Compound & Space group & Method & Directionally averaged hole effective mass (harmonic mean) [mₑ] \\
\hline
Co1 Ir1 P2 Sb2 & No. 7 & AK13 & 0.421 \\